{"compound": "gas-phase abstraction Ru(p-cymene)(1,3-cyclohexadiene) + CH3 → Ru(cyclo[C(CH(CH3)2)CHCHC(CH2)CHCH])(1,3-cyclohexadiene) + CH4", "system": "chd: 1,3-cyclohexadiene, cymene: p-cymene", "method": "transition-state theory with Eckart tunneling on r²SCAN-D4//ωB97X-D3(BJ)", "remark": "not checked against measurements", "log10 of the rate constant in cm³ molecule⁻¹ s⁻¹ (100 °C, high-pressure limit)": -17.1, "log10 of the rate constant in cm³ molecule⁻¹ s⁻¹ (200 °C, high-pressure limit)": -16.5, "log10 of the rate constant in cm³ molecule⁻¹ s⁻¹ (300 °C, high-pressure limit)": -16.1, "log10 of the rate constant in cm³ molecule⁻¹ s⁻¹ (400 °C, high-pressure limit)": -15.7}
{"compound": "wurtzite AlN", "space_group": "P63mc, No. 186", "system": "nearest-neighbor Ti_Al–H_i pair, total spin moment of 0 μB in the +2 charge state and 1 μB in the +1 charge state, with a metastable structure in the +1 charge state", "method": "HISS", "remark": "one charge is never the lowest (negative U); the pair isn't bound at some charges; such barriers missed their lab check, and real ones can be far lower", "classical capture barrier from the configuration-coordinate curves (electron capture at charge +2) [eV]": 1.84, "Marcus capture barrier (electron capture at charge +2) [eV]": 1.59, "classical capture barrier from the configuration-coordinate curves (hole capture at charge +1) [eV]": 1.44, "Marcus capture barrier (hole capture at charge +1) [eV]": 1.26}
{"compound": "unmodified WO3(001) in the monoclinic phase", "system": "ordered monolayer of the carboxylic acid C7H5F9O2 (R-COOH → RCOO* + H*, R = 1H,1H,2H,2H-perfluorohexyl, H* on a surface anion), molecular coverage 1.84 nm⁻², 1 per periodic cell", "method": "BEEF-vdW on rev-vdW-DF2 geometries", "remark": "not checked against measurements; protons moved, so the layer isn't quite the equation's product", "reaction energy per molecule (from the uncoated surface and the gas, negative if favourable) [eV]": -1.29}
{"compound": "Ir", "space_group": "Fm-3m", "system": "randomly placed Ge atoms on Ir sites, 5.8 per 100 lattice sites", "method": "DFT-PBEsol", "root-mean-square displacement of the atoms from their lattice sites [Å]": 0.03, "largest principal strain against the perfect crystal at equal volume (in any cell, uncertain by up to 2 points) [%]": 0.1}
{"compound": "the reaction CHCHCHC* → CCHCHC* + H* on Rh(100)", "method": "RPBE//rev-vdW-DF2", "remark": "not checked against measurements", "reaction energy (each species adsorbed separately) [eV]": -0.34}
{"compound": "atomic Br adsorbed on Al-terminated Al3Ta(110) precovered with 6.5 Al per nm²", "system": "1.4 nm² cell", "method": "rev-vdW-DF2", "net Bader charge on the adsorbate [e]": -0.79, "work function change on adsorption [eV]": 0.08, "highest harmonic wavenumber of the adsorbate [cm-1]": 125}
{"compound": "O2 adsorbed on Ru(10-15) precovered with p-cymene at 0.6 molecules per nm²", "system": "1.69 nm² cell, cymene: p-cymene", "method": "RPBE//rev-vdW-DF2", "remark": "the same calculation in rev-vdW-DF2 missed its lab check on clean surfaces; an adsorbed state may be short-lived; it may split as it lands; the search may have missed a lower arrangement of the layer", "adsorption energy (negative if bound) [eV]": -2.27}
{"compound": "a single Sb adatom at a close-packed step of V(110)", "method": "r²SCAN+rVV10", "energy at the step's foot relative to the terrace [eV]": -0.560}